Calculated properties

ordered In0.4Ga0.6As0.6Sb0.4 (Cm) | revTPSS (remark: doubtful: it includes the strain energy of another functional's geometry) | energy of mixing from In5As3Sb2 and Ga5As3Sb2 in the Cm structure 3.422 meV/atom